- trigonal Pb6S5Se(10-10) [P-3m1], 3.7 Å thick film: GGA-PBEsol (remark: doubtful: it includes the strain energy of another functional's geometry) surface energy γ 0.49 J/m^2
- orthorhombic Sn2Li7 [Cmmm]: GGA-PBEsol density of states within about 0.4 eV of the Fermi energy 0.163 states/eV per atom
- tetragonal ordered W0.2Mo0.8(110) [I4/m], 14.8 Å thick film: RPBE work function 3.19 eV
- Cd2PCl [R3m], (11-20) surface, 8.6 Å film: LDA computed minimum vertical band gap 0.917 eV
- rhombohedral TiMg2GeO6 [R3], neutral Mg vacancy (site 2 of 2), simulation box of 40 atoms: GGA-PBEsol total spin moment ms of the cell 2 Bohr magnetons, highest spin moment of any atom 0.294 Bohr magnetons
- ordered Hf0.4Zr0.6S2, substitutional Se impurity at the S site (site 2 of 5) in a sheet, substituted fraction x = 1/20: PBE0 computed maximum gap around the Fermi energy 2.692 eV, computed occupied-unoccupied gap 2.692 eV
- tetragonal Al4As3PO16 [I-4]: GGA-PBEsol me* 0.67 m_e
- triclinic SiGe3N4O2 [P1]: GGA-PBE bulk elastic modulus 87 GPa
- orthorhombic PdCo4(010) [Immm], 3.5 Å thick film: GGA-PBE (remark: doubtful) density of states within about 0.2 eV of the Fermi energy 1.222 states/eV per atom
- orthorhombic NbTi2CN2(001) [Immm], 9.1 Å thick film: GGA-PBEsol surface energy γ 2.68 J/m^2
- cubic BiCoZr [F-43m]: GGA-PBEsol computed minimum vertical band gap 1.710 eV
- rhombohedral ordered AlP0.5As0.5(11-20) [R3m], 6.0 Å thick film: GGA-PBEsol (remark: doubtful: it includes the strain energy of another functional's geometry) surface energy γ 0.94 J/m^2
- Si7C [P-43m], neutral Si-on-C antisite, 32-atom cell, Si-rich: PET-OMAD-S (machine-learned potential) defect formation energy -0.06 eV
- rhombohedral GeSb2Se4(11-20) [R-3m], 3.8 Å thick film: GGA-PBEsol computed VBM–CBM gap 1.17 eV
- CdI2-type HfSe2, 2D form, 2 ML: PBE+D3(BJ) me* 0.32 m_e
- orthorhombic Ga2AlN3 [Fmm2], 2D form, 2 ML: r2SCAN+rVV10 ionization potential 5.65 eV